First-principles data

Compound, Symmetry, System, Theory, Result
L12 Fe3Pt, Pm-3m, "Au substituting for Pt, 1 in 8", r2SCAN meta-GGA, mean density of states in a window of roughly ±0.4 eV centred on E_F 0.849 states/eV per atom; spin polarization near E_F -75.04 %; M_tot per cell 74.05 Bohr magnetons; largest local spin magnetic moment μ_spin 3.085 Bohr magnetons
Ba2 Pd1 Sr1, Immm, "substitutional cadmium impurity at the palladium site (Cd_Pd), 11.1% Cd substitution", DFT (PBEsol), mean density of states in a window of roughly ±0.4 eV centred on E_F 0.853 states/eV per atom